Formula, Symmetry, Theory, Remark, Result
MoAl5, P6322, r²SCAN + spin-orbit coupling, "The undoped crystal's own electrons and holes change the coefficient by 10 μV/K or more up to 10²¹ per cm³ at 300 K, up to 10²¹ at 600 K and up to 10²¹ at 900 K, and the second set's often at heavier doping and lower temperature too. Those values, of which some even have their sign reversed, hang on the overlap, and on giving electrons and holes the same relaxation time. HSE06 gives these bands no gap", intrinsic carrier conc. (T = 300 K) 2.8e+21 per cm³; intrinsic carrier conc. (T = 600 K) 2.8e+21 per cm³; intrinsic carrier conc. (T = 900 K) 2.8e+21 per cm³
perovskite CaZrS3, -, r²SCAN + spin-orbit coupling, -, intrinsic carrier conc. (T = 900 K) 1e+16 per cm³
cubic Mg2Sn, -, HSE06 + spin-orbit coupling, -, intrinsic carrier conc. (T = 300 K) 4.7e+18 per cm³; intrinsic carrier conc. (T = 600 K) 2e+19 per cm³; intrinsic carrier conc. (T = 900 K) 4.6e+19 per cm³
Ag2SiS3, Cmc21, r²SCAN + spin-orbit coupling, -, intrinsic carrier conc. (T = 900 K) 1.5e+15 per cm³
ZrNb3O6, R-3, HSE06 + spin-orbit coupling, -, intrinsic carrier conc. (T = 900 K) 4.6e+15 per cm³
HfAl4C4, P-3m1, HSE06 + spin-orbit coupling, -, intrinsic carrier conc. (T = 300 K) 3.7e+20 per cm³; intrinsic carrier conc. (T = 600 K) 4e+20 per cm³; intrinsic carrier conc. (T = 900 K) 4.5e+20 per cm³
BaLaAgTe2Se, Cmcm, r²SCAN + spin-orbit coupling, -, intrinsic carrier conc. (T = 600 K) 3.7e+14 per cm³; intrinsic carrier conc. (T = 900 K) 4e+16 per cm³
HgSnS, P3m1, HSE06 + spin-orbit coupling, -, intrinsic carrier conc. (T = 300 K) 2e+14 per cm³; intrinsic carrier conc. (T = 600 K) 2e+17 per cm³; intrinsic carrier conc. (T = 900 K) 2.7e+18 per cm³
Tb2O2Te, I4/mmm, r²SCAN + spin-orbit coupling, -, intrinsic carrier conc. (T = 900 K) 3.8e+16 per cm³
GaAlTe3, Cc, r²SCAN + spin-orbit coupling, "The undoped crystal's own electrons and holes change the coefficient by 10 μV/K or more up to 10¹⁸ per cm³ at 900 K, and the second set's often at heavier doping and lower temperature too. Those values hang on the gap, and on giving electrons and holes the same relaxation time. r2SCAN usually makes a gap too narrow. HSE06 gives these bands a gap of 1.23 eV", intrinsic carrier conc. (T = 600 K) 7.7e+15 per cm³; intrinsic carrier conc. (T = 900 K) 2.9e+17 per cm³
SrSnSe2, Cm, HSE06 + spin-orbit coupling, -, intrinsic carrier conc. (T = 300 K) 2.9e+13 per cm³; intrinsic carrier conc. (T = 600 K) 3.2e+16 per cm³; intrinsic carrier conc. (T = 900 K) 4.8e+17 per cm³
HgZn2Te3, Cc, HSE06 + spin-orbit coupling, -, intrinsic carrier conc. (T = 600 K) 1.4e+14 per cm³; intrinsic carrier conc. (T = 900 K) 1.1e+16 per cm³